Computed values

Calculations on As on O's site in Pb2ZrTiO6 in R3m (on the 9b site with 1 Zr + 1 Ti + 1 Pb neighbours at a mean 2.19 Å) with r2SCAN with HSE06 band edges (remark: the host's gap is unsure; this method missed its lab check) yield a (3+/1-) CTL above the VBM of 2.13 eV and a (3+/1-) CTL below the CBM of 1.74 eV.
Calculations on B at an interstitial site (Bᵢ) in α-aluminum oxide with r2SCAN with HSE06 band edges (remark: a lower state may be missing; an unsure finite-size correction; the host's gap may be too narrow) yield a (3+/1+) CTL above the VBM of 5.19 eV and a (3+/1+) CTL below the CBM of 2.92 eV.
With r²SCAN, we obtain for B on Si's site next to B on Si's site in 4H-SiC in P63mc (in its lowest form at each charge) (remark: the pair may not be bound; not checked against measurements) a (1-/2-) CTL above the VBM of 0.85 eV, a dε(-1/-2)/dP, referenced to the VBM of -11 meV/GPa and a ∂(E_CBM − ε(-1/-2))/∂P of 13 meV/GPa.
With r2SCAN+rVV10, we obtain for Fe_Mo–H_ad complex in free-standing monolayer 2H-MoS₂ (remark: such values missed their lab check) a (2+/1+) CTL above the VBM of -0.74 eV, a (2+/1+) CTL below the CBM of 2.50 eV, a defect level ε(+2/+1) with respect to the vacuum level of -6.90 eV, a (1+/0) CTL above the VBM of 0.38 eV, a (1+/0) CTL below the CBM of 1.39 eV and a defect level ε(+1/0) with respect to the vacuum level of -5.78 eV.
Calculations on Se on Mo's site in free-standing monolayer 2H-MoSe2 with rev-vdW-DF2 (remark: an unsure charge correction; such values missed their lab check) yield a (1-/2-) CTL above the VBM of 2.02 eV, a (1-/2-) CTL below the CBM of -0.52 eV and a defect level ε(-1/-2) with respect to the vacuum level of -3.52 eV.
Calculations on Cl-for-S substitution in suspended single-layer GeS with puckered (phosphorene-like) structure with r2SCAN+rVV10 (remark: the same atoms are lower as another defect; such values missed their lab check) yield a (1+/0) CTL above the VBM of 0.96 eV, a (1+/0) CTL below the CBM of 1.02 eV, a defect level ε(+1/0) with respect to the vacuum level of -4.38 eV, a (0/1-) CTL above the VBM of 1.32 eV, a (0/1-) CTL below the CBM of 0.66 eV and a defect level ε(0/-1) with respect to the vacuum level of -4.02 eV.
Calculations on Pt on Zr's site in ZrO2 in Pca21 with DD-RSH-CAM (remark: spin-orbit coupling matters here, and is left out; less sure for a partly filled d or f shell; a charge may not be stable) yield a (0/1-) CTL above the VBM of 3.42 eV, a (0/1-) CTL below the CBM of 3.04 eV, a (1-/2-) CTL above the VBM of 3.46 eV and a (1-/2-) CTL below the CBM of 3.01 eV.
Calculations on Ni at an interstitial site (Niᵢ) in o-hafnia in Pca2₁, orthorhombic with G₀W₀@r2SCAN + r2SCAN relaxation energies (remark: a lower state may be missing; less sure for a partly filled d or f shell; the host's gap may be too narrow; not converged with the cell's size; not checked against measurements) yield a (1+/0) CTL above the VBM of 4.21 eV and a (0/2-) CTL above the VBM of 5.21 eV.
Calculations on a N dopant on an O site (N_O) in tetragonal BTO in P4mm, tetragonal (substitutional on Wyckoff letter c (multiplicity 2), titanium coordination number 2, mean neighbour distance 1.99 Å) with HSE (remark: the perfect host is probably unstable at 0 K; a charge may not be stable; the host's gap is unsure; not checked against measurements) yield a (4+/3+) CTL above the VBM of 1.15 eV, a (4+/3+) CTL below the CBM of 2.22 eV, a (3+/2+) CTL above the VBM of 1.38 eV and a (3+/2+) CTL below the CBM of 1.99 eV.
Calculations on F at an interstitial site (Fᵢ) in IGZO in P2/m, monoclinic (chemically ordered cations, lowest-energy relaxed structure in each charge state) with r²SCAN (remark: not checked against measurements) yield a (0/1-) CTL above the VBM of 0.14 eV, a dε(0/-1)/dP, referenced to the VBM of -25 meV/GPa and a ∂(E_CBM − ε(0/-1))/∂P of 44 meV/GPa.
With r2SCAN+rVV10 with HSE06 band edges, we obtain for a W dopant on an As site (W_As) in arsenic selenide in C2/m, monoclinic (4i Wyckoff site, 6 Se neighbours, mean distance 2.68 Å) (remark: spin-orbit coupling matters here, and is left out; less sure for a partly filled d or f shell; a charge may not be stable; this method missed its lab check) a (1+/0) CTL above the VBM of 0.78 eV, a (1+/0) CTL below the CBM of 0.28 eV, a (0/1-) CTL above the VBM of 0.81 eV, a (0/1-) CTL below the CBM of 0.25 eV, a (1-/3-) CTL above the VBM of 0.88 eV and a (1-/3-) CTL below the CBM of 0.18 eV.
With DD-RSH-CAM, we obtain for a B dopant on a P site (B_P) in zinc blende aluminum phosphide a (0/1-) CTL above the VBM of 0.82 eV, a (0/1-) CTL below the CBM of 1.67 eV, a (1-/2-) CTL above the VBM of 1.47 eV and a (1-/2-) CTL below the CBM of 1.01 eV.
With rev-vdW-DF2, we obtain for an adatom of Ni on free-standing monolayer 1T-PtSe2 (remark: such values missed their lab check) a (2+/1+) CTL above the VBM of -0.73 eV, a (2+/1+) CTL below the CBM of 2.03 eV, a defect level ε(+2/+1) with respect to the vacuum level of -6.59 eV, a (1+/0) CTL above the VBM of 0.15 eV, a (1+/0) CTL below the CBM of 1.15 eV and a defect level ε(+1/0) with respect to the vacuum level of -5.71 eV.
With r2SCAN with HSE06 band edges, we obtain for a B dopant on an O site (B_O) in rhombohedral lithium niobate in R3c, rhombohedral (remark: the host's gap is unsure) a (1-/3-) CTL above the VBM of 4.50 eV and a (1-/3-) CTL below the CBM of 0.53 eV.
With r2SCAN with HSE06 band edges, we obtain for a Ta dopant on a Dy site (Ta_Dy) in cubic dysprosia (24d site, 6-fold O coordination, mean distance 2.28 Å) (remark: spin-orbit coupling matters here, and is left out; less sure for a partly filled d or f shell; the host's gap may be too narrow) a (0/1-) CTL above the VBM of 5.13 eV and a (0/1-) CTL below the CBM of 0.33 eV.
Calculations on interstitial Li in Ta3N5 in Cmcm with r2SCAN with HSE06 band edges + a hydrogenic model with r2SCAN's band mass (remark: a lower state may be missing) yield a (1+/0) CTL above the VBM of 2.27 eV and a (1+/0) CTL below the CBM of 0.00 eV.